formula  space group  case  functional  calculated VBM–CBM gap [eV]
orthorhombic bismuth oxysulfide (Bi₂O₂S)  Pnnm  +0.5% biaxial strain in the (100) plane  DFT-r2SCAN  1.3